DFT results

tin dioxide (0001) surface in #154, 12.5 Å slab / PBE / IP 7.15 eV [experiment: SnO2 (P42/mnm): ionisation energy 7.9 eV (valence band maximum relative to vacuum)]
HfSSe in P3m1, sheet, 1 layer / HSE06 (remark: doubtful) / IP 6.28 eV
Sn2GeSe6 in C2/m, sheet, 2 layers / r2SCAN+D3(BJ) / IP 6.12 eV
orthorhombic barium fluoride (001) surface, 16.0 Å slab / HSE03 / IP 8.05 eV